DFT results

crystal  symmetry  case  functional  remark  result
Pb3SSeTe  P3m1, No. 156  neutral Pb vacancy defect (next to 3 S and 3 Se), 24-atom simulation cell, with respect to the elemental phases  LAK  doubtful: it includes the strain energy of another functional's geometry  E_form 2.52 eV
Sn2RbKO3  R-3m, No. 166  -  LDA  -  bulk modulus B 34 GPa
NiFe2  P-3m1, No. 164  -  PBEsol  -  a-axis length 3.960 Å; c-axis length 2.413 Å
PbSn2Cs3Br9  P-3m1, No. 164  -  r²SCAN  -  electron band mass 0.17 m_0
PdPtSi  P-62m, No. 189  -  PBEsol  -  enthalpy of formation -0.77 eV atom⁻¹
ordered Cd0.25Mg0.25Zn0.5O  Amm2, No. 38  -  PBEsol  -  mean separation ⟨d⟩ between magnesium and its 4 closest neighbors 1.999 Å
NbHfCP  P4/mmm, No. 123  -  PBE  -  calculated electronic band gap 0.00 eV
ordered W0.5Mo0.5Te2  -  Sb at the Mo position in a sheet, site fraction 1/6  PBE  -  a-axis length 3.555 Å; length of lattice vector b 6.468 Å; geometric thickness (center to center of the outermost atoms) 4.203 Å; ⟨d⟩ from the doped site to its 8 NNs 3.126 Å; areal strain based on area per atom 3.966 %